Crystal	System	Method	Remark	Bader charge on the attacked Nb atom [e]	net Bader charge on the departing O [e]
amorphous Nb2O5 network	reaction Nb-O + H2 → Nb-H + H-O of one molecule with one Nb-O bond, pristine network before the molecule arrives, at one representative 2 Å bond from the attacked Nb in its NbO6 unit to the leaving O, which bridges 2 Nb at 163°	r2SCAN+rVV10	a learned potential made the glass	2.87	-1.13